Calculated properties

Q: What does r2SCAN+rVV10 give for Sc2SI2 (R-3m, No. 166)?
A: The calculated band gap of a free layer is 0.00 eV.

Q: What does r2SCAN+rVV10 give for RhTeCl (P-3m1, No. 164)?
A: The calculated band gap of a free layer is 1.73 eV.

Task: estimate the r2SCAN+rVV10 result for LiClO4 (Pmn2_1, No. 31).
Answer: calculated band gap of a free layer 7.11 eV

Q: What does r2SCAN+rVV10 give for TlOBr (R-3m, No. 166) (orbitals: Br O Tl)?
A: The calculated band gap of a free layer is 1.15 eV.